Computed values

compound, space group, method, volume [Å³ per atom]
CGaTa, P-3m1, r2SCAN meta-GGA, 14.1
CuNiW₂, P1, r2SCAN meta-GGA, 13.4